First-principles data

As3 Li1 Na2 S6 in P2/m was studied in r²SCAN+rVV10, where its calculated energy band gap equals 0.0 eV. Within vdW-DF-cx, Ba2SnO4 (dibarium stannate) in Pnma is found to have an orientationally averaged effective hole mass (harmonic average) of 1.372 m0. Within MS2, RhAl2 in Fm-3m (on the lattice of PtAl2) is found to have a calculated energy band gap of 0.0 eV. Experimentally, unstrained Co2MnSi (L21, Fm-3m) has an ordered moment of 3.6 μB (for Mn). Within AM05, Heusler Co2MnSi in Fm-3m (+6.75% [110]/[001] shear strain) is found to have a density of states within about 0.2 eV of the Fermi energy of 0.326 states/eV per atom, an average Fermi velocity of 4.818 10⁵ m/s, a spin polarization near the Fermi level of 83.77 %, a maximum local spin moment of 2.959 μ_B, an E_strained − E_unstrained of 25.82 meV per atom and a shear stress of 11.42 GPa. C3 Nb2 Ta3 Ti1 in Cm ((001)-plane biaxial strain: -1%) was studied in GGA-PBEsol, where its mean atomic volume equals 13 Å3/atom. Ge3 Si1 in P3m1 (+2.4% (0001) biaxial strain, out-of-plane dimension fixed) was studied in GGA-PBEsol, where its E_strained − E_unstrained equals 14.06 meV per atom and its mean in-plane normal stress in the tension-positive convention equals 4.066 GPa. Within PET-OMat-S (machine-learned potential), Ag1 Au1 In2 Pd2 in P-6m2 is found to have an E_f of -0.3 eV per atom. Measurements on unstrained Fe0.5Ni0.5 (alloy, Fm-3m) find an ordered moment of 2.6 μB (for Fe, neutron diffraction and magnetometry). L10 NiFe (uniaxial strain ε = +1% along [100]) was studied in GGA-PBE, where its density of states within about 0.2 eV of the Fermi energy equals 0.641 states/eV per atom, its average Fermi velocity equals 4.494 10⁵ m/s, its spin polarization near the Fermi level equals -48.44 %, its maximum local spin moment equals 2.656 μ_B, its E_strained − E_unstrained equals 1.016 meV per atom and its uniaxial stress (+ tensile, − compressive) equals 2.924 GPa. In2 S1 Te1 in Ima2 ((001)-plane biaxial strain: +2.4%) was studied in PET-MAD-S 1.6 (machine-learned potential), where its mean atomic volume equals 31 Å3/atom. Ba2 Fe1 O6 Zr1 in Fm-3m (at 12 gigapascals) was studied in r²SCAN, where its density of states within about 0.2 eV of the Fermi energy equals 0.376 states/eV per atom, its spin polarization near the Fermi level equals -99.99 % and its maximum local spin moment equals 1.728 μ_B. Within PBE0@PBE, a free-standing 2D crystal of CdF2 (cadmium difluoride) is found to have a calculated direct band gap of 6.704 eV. Within GGA-PBE, Hf1 N2 Ti1 in P-6m2 is found to have an E_f of -1.6 eV per atom. Within SevenNet-0 (machine-learned potential), Sr2LaNbO6 in P4/mmm is found to have an E_f of -2.7 eV per atom. Hf1 V2 W3 in Cmmm was studied in r²SCAN, where its density of states within about 0.2 eV of the Fermi energy equals 0.917 states/eV per atom. Fe1 Mn1 Pt6 in Fm-3m was studied in GGA-PBEsol (remark: doubtful: it includes the strain energy of another functional's geometry), where its E_f equals -0.2 eV per atom. In the lab, Al0.5In0.5N (alloy, wurtzite, P63mc) shows an optical gap of 2.56 eV (film, sputtered on sapphire, degenerate n-type 10^20-10^21 cm-3, Burstein-Moss shifted). Within LDA, Al1 In1 N2 in R-3m is found to have a calculated energy band gap of 1.8 eV. Within r²SCAN, Nb3 W2 in Fmmm is found to have a density of states within about 0.2 eV of the Fermi energy of 0.749 states/eV per atom. Ni6Ag2BiSb in Pmm2 was studied in MACE-MPA-0 (machine-learned potential), where its mean atomic volume equals 16 Å3/atom. Within PW91, BiTaO4 (bismuth orthotantalate) in I4_1/a is found to have an energy relative to the Cmmm phase of -143.6 meV per atom. C5 Pb1 Si4 in R3m was studied in PET-MAD-S 1.6 (machine-learned potential), where its mean atomic volume equals 12 Å3/atom. Hf1 O8 Zr3 in P1 ((001)-plane biaxial strain: -1.5%) was studied in MACE-MPA-0+D3(BJ) (machine-learned potential), where its mean atomic volume equals 12 Å3/atom. Hf2 Mg1 O6 Zn1 in R3 was studied in GGA-PBEsol, where its mass density equals 7.876 g/cm^3, its average nearest-neighbor distance ⟨d_NN⟩ equals 2.031 Å, its unit-cell edge length a equals 5.311 Å and its average distance from the Hf site to its 6 nearest neighbors equals 2.092 Å. Within Stillinger-Weber (force field), S5 Se3 Zn8 in P3m1 is found to have an elastic modulus C44 of 28.11 GPa, a Poisson's ratio (Voigt–Reuss–Hill average) of 0.339, a polycrystalline P-wave velocity of 5.225 km/s, a transverse sound velocity v_t of the polycrystalline aggregate of 2.580 km/s and an elastic-constant Debye temperature T_D of 312.8 K. Within LAK, Nb2CSn MAX phase (remark: doubtful: it includes the strain energy of another functional's geometry) is found to have an E_f of -0.4 eV per atom.